DFT results

formula, case, theory, remark, result
the reaction AlH2(CH3CH(CH3)O)* → AlH(CH3CH(CH3)O)* + H* on Al-terminated Al3Ti(110), -, harmonic transition-state theory on optB88-vdW//rev-vdW-DF2, the same calculation in rev-vdW-DF2 missed its lab check on barriers, "log10 of the forward rate coefficient in s⁻¹ at 200 °C 9.6; log10 of the forward rate coefficient in s⁻¹ at 300 °C 10.3; log10 of the forward rate coefficient in s⁻¹ at 400 °C 10.8; log10 kb (s⁻¹ per site, unit coverages) at 300 °C 10.6; log10 of the probability of reaction per surface impingement from the gas at 300 °C 0.0"
reaction Rh(Me-amd)* + O* → Rh* + CH3NC(CH3)(O)NCH3* on Rh(111), "Me-amd: N,N'-dimethylacetamidinate", harmonic transition-state theory on rev-vdW-DF2, "this method missed its lab check on barriers; the saddle is only one stage's, and another may be higher; the barrier may be too low, as DFT didn't follow the whole path; DFT didn't follow the whole path", log10 of the forward reaction rate per site in s⁻¹ at unit coverages and 200 °C 1.1; log10 of the forward reaction rate per site in s⁻¹ at unit coverages and 300 °C 3.0; log10 of the forward reaction rate per site in s⁻¹ at unit coverages and 400 °C 4.4
the reaction SiH2N(CH3)2* → N(CH3)2* + SiH2* on Si/Ti-terminated C54-TiSi2(131) (axes a < b < c), -, harmonic transition-state theory on r²SCAN+rVV10//rev-vdW-DF2, the same calculation in rev-vdW-DF2 missed its lab check on barriers, "log10 of the forward rate coefficient in s⁻¹ at 200 °C 10.0; log10 of the forward rate coefficient in s⁻¹ at 300 °C 10.6; log10 of the forward rate coefficient in s⁻¹ at 400 °C 11.0; log10 kb (s⁻¹ per site, unit coverages) at 300 °C 9.5"
reaction cyclo[C(CH3)CH2CH2CHCH]* → MeCpH* + H* on Ir(211), MeCpH: 1-methylcyclopentadiene, harmonic transition-state theory on optB88-vdW//rev-vdW-DF2, the same calculation in rev-vdW-DF2 missed its lab check on barriers, "log10 of the forward rate coefficient in s⁻¹ at 200 °C 11.1; log10 of the forward rate coefficient in s⁻¹ at 300 °C 11.3; log10 of the forward rate coefficient in s⁻¹ at 400 °C 11.5; log10 kb (s⁻¹ per site, unit coverages) at 300 °C 4.5"
elementary step CHCHC* + * → CHC* + CH* on Si-terminated TaSi2(10-12), -, harmonic transition-state theory on rev-vdW-DF2, this method missed its lab check on barriers; the surface itself rearranges; a much lower path may exist, log10 of the forward rate coefficient in s⁻¹ at 200 °C -5.6; log10 of the forward rate coefficient in s⁻¹ at 300 °C -2.3; log10 of the forward rate coefficient in s⁻¹ at 400 °C 0.0
H* + RuO3(OH)* → H2O* + RuO3* on Ru/Si-terminated CsCl-type RuSi(110), -, harmonic transition-state theory on RPBE//rev-vdW-DF2, "the saddle is only one stage's, and another may be higher; DFT didn't follow the whole path; a reactant or product has no intact minimum", log10 of the forward reaction rate per site in s⁻¹ at unit coverages and 200 °C -6.0; log10 of the forward reaction rate per site in s⁻¹ at unit coverages and 300 °C -2.6; log10 of the forward reaction rate per site in s⁻¹ at unit coverages and 400 °C -0.2
CHNH* dissociation to HCN* + H* on the RhAl(110) surface exposing both Al and Rh, -, harmonic transition-state theory on rev-vdW-DF2, this method missed its lab check on barriers; further bonds break past the saddle, "log10 of the forward rate coefficient in s⁻¹ at 200 °C 0.2; log10 of the forward rate coefficient in s⁻¹ at 300 °C 2.7; log10 of the forward rate coefficient in s⁻¹ at 400 °C 4.5; log10 kb (s⁻¹ per site, unit coverages) at 300 °C 1.9"
"CHCHCHC* → CHCHC* + CH* on HfSi(210) (Si-term., b < c < a)", -, harmonic transition-state theory on r²SCAN+rVV10//rev-vdW-DF2, the same calculation in rev-vdW-DF2 missed its lab check on barriers, "log10 of the forward rate coefficient in s⁻¹ at 200 °C -1.5; log10 of the forward rate coefficient in s⁻¹ at 300 °C 1.1; log10 of the forward rate coefficient in s⁻¹ at 400 °C 2.9; log10 kb (s⁻¹ per site, unit coverages) at 300 °C 2.1"
"cleavage of oxygen from surface-bound MoO2Cl2, with MoOCl2 and O both staying adsorbed, on Mo3Si(110) terminated by silicon", -, harmonic transition-state theory on optB88-vdW//rev-vdW-DF2, the same calculation in rev-vdW-DF2 missed its lab check on barriers; it probably has a faster way to split, "log10 of the forward rate coefficient in s⁻¹ at 200 °C 6.1; log10 of the forward rate coefficient in s⁻¹ at 300 °C 7.4; log10 of the forward rate coefficient in s⁻¹ at 400 °C 8.3; log10 kb (s⁻¹ per site, unit coverages) at 300 °C 7.1; log10 of the probability of reaction per surface impingement from the gas at 300 °C 0.0"
SiH2F(ads) → SiHF(ads) + H(ads) on tetragonal MoSi2(110) (Mo/Si termination), -, harmonic transition-state theory on optB88-vdW//rev-vdW-DF2, the same calculation in rev-vdW-DF2 missed its lab check on barriers, "log10 of the forward rate coefficient in s⁻¹ at 200 °C 9.7; log10 of the forward rate coefficient in s⁻¹ at 300 °C 10.3; log10 of the forward rate coefficient in s⁻¹ at 400 °C 10.7; log10 kb (s⁻¹ per site, unit coverages) at 300 °C 9.2"
the reaction NH3* + O* → NH2* + OH* on Mo(111), -, harmonic transition-state theory on RPBE//rev-vdW-DF2, -, "log10 of the forward reaction rate per site in s⁻¹ at unit coverages and 200 °C 11.6; log10 of the forward reaction rate per site in s⁻¹ at unit coverages and 300 °C 11.6; log10 of the forward reaction rate per site in s⁻¹ at unit coverages and 400 °C 11.7; log10 kb (s⁻¹ per site, unit coverages) at 300 °C 10.6"
reaction Ru(dmpd)2* → Ru(CH3C(CH)CHC(CH2)CH3)(dmpd)* + H* on Ru(0001), "dmpd: 2,4-dimethylpentadienyl", harmonic transition-state theory on rev-vdW-DF2, "this method missed its lab check on barriers; the barrier may be too low, as DFT didn't follow the whole path; no saddle, as the path falls straight to the products", "log10 of the forward rate coefficient in s⁻¹ at 200 °C 13.0; log10 of the forward rate coefficient in s⁻¹ at 300 °C 13.1; log10 of the forward rate coefficient in s⁻¹ at 400 °C 13.1; log10 kb (s⁻¹ per site, unit coverages) at 300 °C -17.9; log10 of the probability of reaction per surface impingement from the gas at 300 °C 0.0"
CHCHCHCHCHO* + O* -> CHCHCCHCHO* + OH* on Cu (111), -, harmonic transition-state theory on RPBE//rev-vdW-DF2, -, "log10 of the forward reaction rate per site in s⁻¹ at unit coverages and 200 °C 5.8; log10 of the forward reaction rate per site in s⁻¹ at unit coverages and 300 °C 7.0; log10 of the forward reaction rate per site in s⁻¹ at unit coverages and 400 °C 8.0; log10 kb (s⁻¹ per site, unit coverages) at 300 °C 5.7"
reaction Ni(dmap)2* → Ni(CH3N(CH3)CHCH(CH3)O)(dmap)* + H* on Ni/Si-terminated NiSi(111) precovered with 2.6 Si per nm², "1.54 nm² cell, dmap: 1-dimethylamino-2-propoxide", harmonic transition-state theory on optB88-vdW//rev-vdW-DF2, "the same calculation in rev-vdW-DF2 missed its lab check on clean surfaces' barriers; may be too fast, as any rise to the separated fragments isn't counted", log10 of the forward rate coefficient in s⁻¹ at 200 °C -9.1; log10 of the forward rate coefficient in s⁻¹ at 300 °C -5.3; log10 of the forward rate coefficient in s⁻¹ at 400 °C -2.6; log10 of the probability of reaction per surface impingement from the gas at 300 °C -6.2
the reaction Mo(NH3)Cl3* → Mo(NH2)Cl3* + H* on Mo/N-terminated β-Mo2N(001), -, harmonic transition-state theory on optB88-vdW//rev-vdW-DF2, the same calculation in rev-vdW-DF2 missed its lab check on barriers, "log10 of the forward rate coefficient in s⁻¹ at 200 °C 3.9; log10 of the forward rate coefficient in s⁻¹ at 300 °C 5.3; log10 of the forward rate coefficient in s⁻¹ at 400 °C 6.3; log10 kb (s⁻¹ per site, unit coverages) at 300 °C -1.4"
reaction AlCpCl2* → AlCl2* + (Cp)* on Al/Co-terminated CoAl(110), -, harmonic transition-state theory on optB88-vdW//rev-vdW-DF2, the same calculation in rev-vdW-DF2 missed its lab check on barriers, "log10 of the forward rate coefficient in s⁻¹ at 200 °C 7.4; log10 of the forward rate coefficient in s⁻¹ at 300 °C 8.5; log10 of the forward rate coefficient in s⁻¹ at 400 °C 9.3; log10 kb (s⁻¹ per site, unit coverages) at 300 °C 10.5; log10 of the probability of reaction per surface impingement from the gas at 300 °C 0.0"
the reaction Ni(CH2CHCH2)2* → Ni(CH2CHCH2)* + CH2CHCH2* on Ni-terminated δ-Ni2Si(100) (axes b < a < c), -, harmonic transition-state theory on r²SCAN+rVV10//rev-vdW-DF2, the same calculation in rev-vdW-DF2 missed its lab check on barriers, "log10 of the forward rate coefficient in s⁻¹ at 200 °C 11.4; log10 of the forward rate coefficient in s⁻¹ at 300 °C 11.7; log10 of the forward rate coefficient in s⁻¹ at 400 °C 12.0; log10 kb (s⁻¹ per site, unit coverages) at 300 °C 6.4; log10 of the probability of reaction per surface impingement from the gas at 300 °C 0.0"
the reaction (Cp)* → cyclo[CCHCHCHCH]* + H* on Al-terminated Al3Ta(110), -, harmonic transition-state theory on optB88-vdW//rev-vdW-DF2, the same calculation in rev-vdW-DF2 missed its lab check on barriers, "log10 of the forward rate coefficient in s⁻¹ at 200 °C -3.4; log10 of the forward rate coefficient in s⁻¹ at 300 °C -0.6; log10 of the forward rate coefficient in s⁻¹ at 400 °C 1.4; log10 kb (s⁻¹ per site, unit coverages) at 300 °C 6.0"
CH3C(CH2)CH3* → CH3C(CH2)CH2* + H* on the Si-terminated tetragonal WSi2(112) surface, -, harmonic transition-state theory on RPBE//rev-vdW-DF2, -, "log10 of the forward rate coefficient in s⁻¹ at 200 °C 10.0; log10 of the forward rate coefficient in s⁻¹ at 300 °C 10.7; log10 of the forward rate coefficient in s⁻¹ at 400 °C 11.2; log10 kb (s⁻¹ per site, unit coverages) at 300 °C 7.3; log10 of the probability of reaction per surface impingement from the gas at 300 °C -5.2"
"conversion of cyclo[CCH2CH2CHCHCH2CH2CH]* to cyclo[CCH2CHCHCHCH2CH2CH]* + H* over IrSi(011) (Si-terminated, axes chosen so that b < a < c)", -, harmonic transition-state theory on RPBE//rev-vdW-DF2, -, "log10 of the forward rate coefficient in s⁻¹ at 200 °C 13.0; log10 of the forward rate coefficient in s⁻¹ at 300 °C 13.1; log10 of the forward rate coefficient in s⁻¹ at 400 °C 13.1; log10 kb (s⁻¹ per site, unit coverages) at 300 °C 10.0"
"CH3OH(a) → CH3(a) + OH(a), CoSi(100), Co/Si termination", -, harmonic transition-state theory on r²SCAN+rVV10//rev-vdW-DF2, the same calculation in rev-vdW-DF2 missed its lab check on barriers; the energy of spin polarization is rev-vdW-DF2's; the slab's lower magnetic state isn't used, "log10 of the forward rate coefficient in s⁻¹ at 200 °C -2.2; log10 of the forward rate coefficient in s⁻¹ at 300 °C 0.6; log10 of the forward rate coefficient in s⁻¹ at 400 °C 2.6; log10 kb (s⁻¹ per site, unit coverages) at 300 °C -9.9; log10 of the probability of reaction per surface impingement from the gas at 300 °C -7.4"
decomposition of surface-bound CH3C(CH2)OH to surface-bound CH2C(CH2)OH and hydrogen adatom on Ni(111), -, harmonic transition-state theory on rev-vdW-DF2, this method missed its lab check on barriers, "log10 of the forward rate coefficient in s⁻¹ at 200 °C 7.1; log10 of the forward rate coefficient in s⁻¹ at 300 °C 8.1; log10 of the forward rate coefficient in s⁻¹ at 400 °C 8.8; log10 kb (s⁻¹ per site, unit coverages) at 300 °C 5.4; log10 of the probability of reaction per surface impingement from the gas at 300 °C -0.2"
W(110): AlH2(N(CH3)2)* -> AlH(N(CH3)2)* + H*, -, harmonic transition-state theory on r²SCAN+rVV10//rev-vdW-DF2, the same calculation in rev-vdW-DF2 missed its lab check on barriers, "log10 of the forward rate coefficient in s⁻¹ at 200 °C 12.7; log10 of the forward rate coefficient in s⁻¹ at 300 °C 12.7; log10 of the forward rate coefficient in s⁻¹ at 400 °C 12.8; log10 kb (s⁻¹ per site, unit coverages) at 300 °C 10.6; log10 of the probability of reaction per surface impingement from the gas at 300 °C 0.0"
the reaction CH3CHCH* → CH3CCH* + H* on Al/Ir-terminated IrAl(110), -, harmonic transition-state theory on r²SCAN+rVV10//rev-vdW-DF2, the same calculation in rev-vdW-DF2 missed its lab check on barriers, "log10 of the forward rate coefficient in s⁻¹ at 200 °C 9.1; log10 of the forward rate coefficient in s⁻¹ at 300 °C 9.8; log10 of the forward rate coefficient in s⁻¹ at 400 °C 10.3; log10 kb (s⁻¹ per site, unit coverages) at 300 °C 2.0"